Computed values

crystal  space group  system  method  remark  result
amorphous InGaO_x (In/Ga = 3/1)  -  O atom (bonded to 2 In and 1 Ga at 1.85 to 2.25 Å), defect-free quenched configuration #8  LAK on r2SCAN geometries  such values missed their lab check; a learned potential made the glass  ¹⁷O NMR quadrupolar coupling parameter C_Q -2.82 MHz
hexagonal silicon carbide  P6$_{3}$mc  Li_i at the (0001) single Shockley SF (4,2), 6H polytype, Zhdanov symbol read towards the Si-terminated face, charge state q = +1  HSE06 on r2SCAN geometries  not checked against measurements  E$_{seg}$ to the most favorable site near the polar fault's center, referenced to the side where the guest is lower in energy (negative = binding) 0.000 eV
reaction PtO(Cp)* → Pt(Cp)* + O* on Pt(111)  -  -  harmonic transition-state theory on optB88-vdW//rev-vdW-DF2  the same calculation in rev-vdW-DF2 missed its lab check on barriers  log10 of the reverse rate coefficient in s⁻¹ per surface site at 300 °C, for unit coverages of the reacting species 6.4
Pca2₁ HfO$_{2}$ with Ba on 6.25% and Nb on 12.5% of the cation sites  -  mechanically free, single Hf$_{26}$Nb$_{4}$Ba$_{2}$O$_{64}$ SQS, monodomain, long axis as 1, polarization as 3, sign of P taken from the fluorite reference  r2SCAN+rVV10  not checked against measurements  piezoelectric modulus d$_{33}$ -1.3 pm/V; piezoelectric modulus d$_{31}$ -5.1 pm/V; piezoelectric modulus d$_{32}$ -3.8 pm/V; piezoelectric modulus d$_{15}$ -4.6 pm/V; piezoelectric modulus d$_{24}$ 6.2 pm/V; film piezoelectric modulus d33,f under substrate clamping, along c -4.07 pm/V
O vacancy with added H near the interface of monoclinic HfO$_{2}$(001) on amorphous SiO$_{2}$  -  0.2 Å from interface 1, on the monoclinic HfO$_{2}$ side  r2SCAN  one site in one model; a metastable level in HSE06; the passivant doesn't stay bonded at the defect; includes a wider rearrangement of the stack; its depth differs with its charge; the same calculation in HSE06 missed its lab check  Fermi level above the monoclinic HfO$_{2}$ VBM at which charge states +3 and +2 have equal formation energy 3.87 eV
single F atom inserted into amorphous TaC  -  single structural model, most stable position, neighboring tantalum atoms at 2.08, 2.34 and 2.40 Å, no zero-point correction  PBEsol on rescaled r2SCAN geometries  not checked against measurements; a site's energy may be too low, if the glass itself settled; a most stable site has a host atom moved to another place, and a lower one may have been missed; a learned potential made the glass  solution energy per atom at the most stable site relative to F$_{2}$ gas -3.77 eV
rearranged form of bare monoclinic HfO2(001), then modified (added HCl: 11.4 per nm²)  -  recoil ejection of H2O from the surface, 1.06 nm² cell, 0 K, initial velocity along the outward normal given to the whole H$_{2}$O unit, which is anchored by 1 O-Hf bond and whose O sits 2.31 Å below the top atom  PBEsol on r2SCAN geometries  not checked against measurements  unrelaxed removal energy of neutral H$_{2}$O (all atoms fixed) 1.79 eV
product complex of the gas-phase oxygen transfer NbHCp2 + N2O → NbH(O)Cp2 + N2  -  triplet state  PBE0-D3(BJ)//ωB97X-D3(BJ)  not checked against measurements  298 K enthalpy referenced to the isolated reactants -139.2 kJ mol⁻¹
In(CH3)3 on bare Re(0001)  -  coverage 0.95 per nm², reacted: split into InCH3 (on Re) and 2 × CH3 (on Re), 2 In-C bonds opened  rev-vdW-DF2  the same calculation in r2SCAN+rVV10 missed its lab check  E$_{ads}$ for reactive adsorption from the gas phase (negative if exothermic) -3.74 eV
bilayer CaI$_{2}$ with parallel AbC AbC stacking  -  sites labeled bottom to top, uppercase for anions and lowercase for cations  r2SCAN+rVV10  not checked against measurements  calculated band gap E$_{g}$ 4.24 eV
the aqueous cleavage of the Si-N bond of Si(NH2)2(OH)-NHSiH3 (a cluster model of silicon nitride) by OH⁻  -  6 further explicit waters, etchant at 1 mol/L, associative path  r2SCAN-D4/SMD//B3LYP-D4  this method missed its lab check; in ωB97M-V/SMD it lies below a neighboring minimum, so is no barrier from that side  relative Gibbs energy of the third transition state (hydrogen transfer, 25 °C, separated reactants = 0) -11.8 kJ mol⁻¹
ZrO$_{2}$:La (6.25 cat%) in the monoclinic P21/c phase with compensating V_O on 1.56% of sites  -  in-plane cell vectors of the polar phase's (001) plane scaled by +2% biaxial strain, own orientation of lowest energy, one special quasi-random Zr$_{30}$La$_{2}$O$_{63}$ cell  r2SCAN+rVV10  -  half the trace of the in-plane stress tensor (tensile positive) -0.2 GPa
HfO$_{2}$ in the tetragonal P42/nmc phase with 6.25% aluminum and 6.25% tantalum substitution on the cation sublattice  -  in-plane cell vectors of the polar phase's (001) plane scaled by -2% biaxial strain, own orientation of lowest energy, one special quasi-random Hf$_{28}$Al$_{2}$Ta$_{2}$O$_{64}$ cell  r2SCAN  the same calculation in r2SCAN+rVV10 missed its lab check; the tetragonal cell is distorted, and is tetragonal only on average  relative energy (polar Pca2_1 film = 0) 18.2 meV per formula unit
H transfer from adsorbed Si$_{3}$H$_{8}$ to the surface, leaving adsorbed SiH$_{3}$SiHSiH$_{3}$, on Si-terminated C54-TiSi$_{2}$(111) already bearing 4.4 CH$_{3}$CH(CH$_{3}$)O per square nanometer  -  simulation cell of 1.36 nm² in the surface plane  harmonic transition-state theory on r2SCAN+rVV10//rev-vdW-DF2  the same calculation in rev-vdW-DF2 missed its lab check on clean surfaces' barriers; the layer has a lower arrangement that the search missed; the surface itself rearranges; counts from the reactant's rearranged layer; the top may be too high, as its layer is in a higher form than the reactant's; the search may have missed a lower arrangement of the layer  log10 of the reactive sticking probability at 300 °C, assuming no blocking by the layer -19.7
amorphous GaZnO_x (Ga/Zn = 1/5)  -  O atom (neighbours Ga at 1.77 Å (which has 3 O), Zn at 1.96 Å (4 O), Zn at 2.02 Å (4 O); 1.86 Å from the defect) at an O vacancy (charge +2; the missing O was bonded to 1 Ga and 2 Zn; nearest metals Zn at 2.0 Å, Ga at 2.0 Å, Zn at 2.5 Å, Zn at 3.2 Å and Ga at 3.2 Å), convolved with a 1 eV broadening function, energies calibrated on the observed peak of ZnO  r2SCAN with half a core hole  such values missed their lab check; a learned potential made the glass  O K-edge XAS peak position (5th of 5 peaks) 546.0 eV
the reaction CH2OH* → HCHO* + H* on Ir(100)  -  -  rev-vdW-DF2  not checked against measurements  ΔE$_{rxn}$ (species adsorbed separately) -0.36 eV